According to DD-PBE0 on HSE06 geometries, a V_Ga center in gallium nitride (GaN) (charge -1, spin 1, about Cs symmetry, nucleus: Ga with 4 N at 1.86 to 1.97 Å, 3.87 Å from the atom with the most spin) has an e²qQ/h for ⁶⁹Ga of -26.8 MHz and a net unpaired spin inside the atomic Voronoi polyhedron of -0.002 electrons.

At the PBEsol on HSE06 geometries level, a V_Ga center in monoclinic gallium(III) oxide (charge +2, spin 3/2, on the Ga site with 4 O at a mean 1.84 Å, about C1 symmetry, nucleus: Ga with 6 O at 1.92 to 2.09 Å, 2.0 Å from the atom with the most spin) (remark: a lower, rearranged state exists; the state is in doubt; the ground state is unsure) shows an e²qQ/h for ⁶⁹Ga of 10.7 MHz and a net unpaired spin inside the atomic Voronoi polyhedron of -0.007 electrons.